DFT results

an O vacancy in amorphous InGaZnO4 (168-atom sample no. 1) was studied in r2SCAN + transition-state theory (remark: a learned potential made the glass; not checked against measurements), where its log10 of the defect's diffusivity in cm²/s (charge +2, at 100 °C) equals -22.7, its log10 of the defect's diffusivity in cm²/s (charge +2, at 200 °C) equals -18.2, its log10 of the defect's diffusivity in cm²/s (charge +2, at 300 °C) equals -15.3 and its log10 of the defect's diffusivity in cm²/s (charge +2, at 400 °C) equals -13.3.
Within DFT-PBEsol, a rutile TiO2 supercell (8 formula units) with 1 Al and 1 Ta substituting for Ti atoms (most stable structure found, P1 symmetry, monodomain (101) film epitaxially constrained to IrO2, axes referred to ideal rutile, evaluated at fixed strain and 0 K) (remark: the same calculation in r2SCAN+rVV10 missed its lab check; for one orientation of the dopants; undoped rutile TiO2 comes out much too soft) is found to have a permittivity between fields of ±1 MV/cm (normal to the film) of 125, a polarization induced by 1 MV/cm (normal to the film, in the stiffer sense) of 10.09 μC/cm² and an energy density stored at 1 MV/cm (normal to the film, in the stiffer sense) of 4.83 J/cm³.
A vacancy of Se next to a vacancy of W in 2H-WSe2 in P63/mmc (2H polytype, at the measured lattice, charge 0, atom: Se with 2 W at 2.49 to 2.50 Å and 1 Se at 3.14 Å, 2.6 Å from the defect) was studied in HSE06 ΔSCF on r2SCAN geometries (remark: such values missed their lab check, which had only other elements), where its core-level Se 3d binding-energy shift (relative to the perfect crystal) equals -0.97 eV.
A Zn atom (bonded to 4 O at 1.95 to 2.04 Å) in amorphous Ga-Zn oxide (Ga:Zn = 1:5) (defect-free, quenched sample 1) was studied in DFT (r2SCAN) (remark: such values missed their lab check; a learned potential made the glass), where its quadrupole coupling C_Q of ⁶⁷Zn equals 14.8 MHz and its field-gradient asymmetry η equals 0.41.
(111)-oriented polar orthorhombic Hf0.5Zr0.5O2 (space group Pca2_1) between short-circuited nitrogen-terminated WN(0001) electrodes (6 cation planes thick, ordered alloy, NiAs-type WN strained to fit the film, abrupt single-domain model, polarization counted from cubic fluorite, at the interface that the polarization points away from) was studied in r2SCAN+rVV10 (remark: not checked against measurements; an electrode reconstructed), where its distance from the film's outermost cations to the electrode's first plane equals 3.51 Å, its buckling of the electrode's first plane equals 0.33 Å, its Bader charge of the nearer half of the electrode equals 0.45 e/nm², its mean Bader charge of the film's outermost O equals -1.27 e and its greatest height of the film's O beyond its outermost cations equals 1.13 Å.
Within optB88-vdW//rev-vdW-DF2, decomposition of adsorbed SiH2(CH3)2 to adsorbed SiH2CH3 and adsorbed CH3 on the Mo(110) surface (remark: not checked against measurements) is found to have a reaction energy (each species adsorbed separately) of -0.48 eV.
the gas-phase dissociative ionization e⁻ + MoO2Cl(OMe) → MoOCl(OMe) + O⁺ + 2 e⁻ was studied in PBE0-D3(BJ)//ωB97X-D3(BJ) (remark: not checked against measurements), where its thermochemical threshold energy at 0 K equals 19.95 eV.
gaseous TaCl3(OtBu) (name: (tert-butoxo)trichlorotantalum) was studied in binary-encounter-Bethe (BEB) theory on Hartree-Fock orbitals with an ωB97M-V threshold (remark: not checked against measurements; Hartree-Fock's electronic state may differ from DFT's), where its total electron-impact ionization cross section at 50 eV equals 22.4 Å², its total electron-impact ionization cross section at 70 eV equals 24.0 Å², its total electron-impact ionization cross section at 100 eV equals 23.5 Å², its total electron-impact ionization cross section at 200 eV equals 18.8 Å², its total electron-impact ionization cross section at 500 eV equals 11.1 Å² and its total electron-impact ionization cross section at 1000 eV equals 6.72 Å².
tin impurity at the CSL Σ5 (210)[001] symmetric tilt boundary in fcc rhodium (ground-state solute position, one solute per 0.81 nm² of boundary) was studied in DFT (r2SCAN), where its shortest Sn-Rh distance from the solute equals 2.81 Å, its Bader charge of the Sn solute equals 0.78 e and its Voronoi volume of the Sn solute equals 16.9 Å³.
The reaction H2 → H* + H* on clean Co(0001) (0.84 nm² supercell, gas pressure 10 Pa) was studied in transition-state theory on optB88-vdW//r2SCAN+rVV10 (remark: r2SCAN+rVV10 missed its lab check on barriers), where its log10 of the rate constant of the reaction from the adsorbed state in s⁻¹ (250 °C) equals 12.8, its log10 of the reverse rate constant in s⁻¹ (250 °C) equals 7.7 and its log10 of the reaction probability per collision (250 °C) equals -0.2.
Within DLPNO-CCSD(T)/CBS//B3LYP-D4 plus ωB97M-V/SMD solvation with no outer waters, the aqueous equilibrium [AgCl2]⁻ + Cl⁻ ⇌ [AgCl3]²⁻ (remark: the same calculation in ωB97M-V/SMD missed its lab check; the method's mean absolute error on like measurements is 9.5 log units) is found to have a log10 of the binding constant at 25 °C of -1.0.
Within harmonic transition-state theory on rev-vdW-DF2, the reaction H2* → 2 H* on Ir(111) precovered with 6.8 I per nm² (1.03 nm² cell) (remark: this method missed its lab check on clean surfaces' barriers; an adsorbed state may be short-lived; getting through the layer probably has a higher barrier; no saddle was found on the path) is found to have a log10 of the forward rate constant in s⁻¹ (200 °C) of 8.3, a log10 of the forward rate constant in s⁻¹ (300 °C) of 8.7 and a log10 of the forward rate constant in s⁻¹ (400 °C) of 9.0.
Within DFT (r2SCAN), a Zn atom (bonded to 5 O; 3.97 Å from the defect) at an O vacancy holding two H (charge +2; as one H on metal and a hydroxyl; the missing O was bonded to 1 Ga and 3 Zn; nearest metals Ga at 1.7 Å, Zn at 2.0 Å, Zn at 2.1 Å, Zn at 2.4 Å and Ga at 3.3 Å) in amorphous multicomponent oxide with In, Ga and Zn cations in a mole ratio of 1:3:6 (remark: not checked against measurements; a learned potential made the glass; includes a lasting rearrangement of the glass; without the cell's charged background, about 0.2 eV higher per unit of positive charge; with the core hole its sign may differ) is found to have an initial-state Zn 1s binding-energy shift (relative to its element's mean in the defect-free film) of 0.39 eV and an initial-state Zn 1s binding-energy shift (relative to the same atom without the defect) of 0.45 eV.
Within DFT (r2SCAN), As_Si at the (111) CTB in silicon carbide in #216 (ortho-twin, in the +1 charge state) is found to have a Bader charge of As (on the site nearest the fault plane) of 1.36 e, a distance from As to its nearest atom (on the site nearest the fault plane) of 1.929 Å, a Bader charge of As (far from the fault) of 1.38 e and a distance from As to its nearest atom (far from the fault) of 1.928 Å.
An O atom (bonded to 2 Zr at 2.13 to 2.16 Å and 2 Hf at 2.17 to 2.22 Å; 2.9 Å from the defect's centre; 4.3 Å into the orthorhombic Hf0.5Zr0.5O2 from the electrode's outer plane that the polarization points towards) at C on O's site (1.4 Å outside the electrode's outer plane that the polarization points towards) in a stack of orthorhombic Hf0.5Zr0.5O2 thin film between (111)-oriented TiN electrodes, with 5.6 additional oxygen atoms per square nanometer was studied in r2SCAN ΔSCF (remark: atoms' shifts narrowly missed their lab check; one small model of the interface; the oxide has a head-to-head domain wall; the shift's zero is unsure by a few tenths of an eV), where its core-level O 1s binding-energy shift (relative to the mean line 3 to 5.5 Å from the metal in the orthorhombic Hf0.5Zr0.5O2 without the defect) equals -0.15 eV.
Within PBE0-D3(BJ), gaseous IrH(PF3)4 is found to have a dipole moment of 0.45 D, a HOMO energy of -7.84 eV, a theoretical HOMO-LUMO gap of 7.06 eV, a zero-point energy of 134.9 kJ/mol and a standard entropy at 298 K of 626 J/(mol K).
Within PBE0-D3(BJ)//ωB97X-D3(BJ), the gas-phase dissociative ionization e⁻ + GeFCl3 → GeCl3⁺ + F + 2 e⁻ (remark: not checked against measurements) is found to have a thermochemical threshold energy at 0 K of 13.43 eV.
Within ωB97M-V//ωB97X-D3(BJ), the gas-phase dissociation MoO2(Me-amd)2⁻ (rearranged) → MoO2(Me-amd)⁻ + Me-amd (Me-amd: N,N'-dimethylacetamidinato) (remark: not checked against measurements) is found to have a dissociation energy at 0 K of 2.61 eV.
An In atom (bonded to 5 O; 2.66 Å from the defect) at interstitial H (charge -1; as a hydroxyl; nearest metals In at 2.4 Å, In at 2.7 Å, In at 2.7 Å, In at 2.7 Å and In at 2.8 Å) in a-InZnO (In:Zn = 5:1) was studied in HSE06 on r2SCAN geometries (remark: such values missed their lab check, which had only other elements; a learned potential made the glass; it may ionize in a larger cell; metals trap two of the electrons, and in HSE06 such forms are almost never as stable as charge +1; the sign means little, as η is near 1), where its quadrupole coupling C_Q of ¹¹⁵In equals -85 MHz.
fluorine adatom on the clean RuAl (110) surface (at an adsorbate coverage of 1.00 per square nanometre) was studied in r2SCAN+rVV10, where its deformation energy of the surface equals 0.18 eV, its interaction energy of the deformed adsorbate and surface equals -4.81 eV, its nonlocal dispersion term of the adsorption energy equals -0.08 eV, its zero-point energy change on adsorption equals 0.04 eV and its highest harmonic wavenumber of the adsorbate equals 605 cm-1.
the gas-phase reaction HfCp2H2 → HfCp2H + H was studied in PBE0-D3(BJ) (remark: not checked against measurements), where its bond dissociation enthalpy at 298 K equals 297.3 kJ/mol and its reaction entropy at 298 K and 1 bar equals 120 J/(mol K).
single Bi atom on unsupported 1H-phase MoS2 monolayer with a pore left by removing one Mo and its full shell of six S was studied in HSE06+rVV10 on r2SCAN+rVV10 geometries (remark: the same calculation in r2SCAN+rVV10 missed its lab check; the empty opening is metastable), where its binding energy (at its deepest site, against the free atom, positive if bound) equals 6.62 eV and its energy relative to an adatom on the pristine sheet (at its deepest site) equals -6.26 eV.
Within r2SCAN+rVV10, the band of the Si-H stretch of SiH bonded to Ge and two Si (one mode per cell) at the reacting site before the step H* + H* → H2(g) (at two bonded surface atoms (Ge-H and Ge-H)) on H-covered Si(110) surface (1.3 nm² surface cell) is found to have a mean length of the stretching bonds of 1.494 Å and a Cartesian force constant between the bond's two atoms (along the bond) of 15.9 eV/Å².
F-covered cubic TaN(100) at a coverage of 10.4 F atoms/nm², starting from the clean surface (0.77 nm² supercell) was studied in r2SCAN+rVV10 (remark: r2SCAN+rVV10's magnetism here may be an artefact; the slab may be too thin; the starting surface has a lower form), where its number of broken back bonds in the cell equals 0.0.